Simulation summary

| formula | space group | functional | elastic constant C$_{13}$ [GPa] | elastic constant C$_{33}$ [GPa] | elastic constant C$_{44}$ [GPa] | ν$_{VRH}$ | longitudinal wave velocity of the polycrystalline aggregate [km/s] | transverse elastic wave velocity in the polycrystal [km/s] |
|---|---|---|---|---|---|---|---|---|
| Al2PBi | I-42d | PBEsol | 48.39 | 89.79 | 43.63 | 0.276 | 4.692 | 2.610 |
| La1 O3 Sc1 | P-6m2, no. 187 | PBEsol | 51.89 | 343.6 | 23.90 | 0.355 | 6.286 | 2.980 |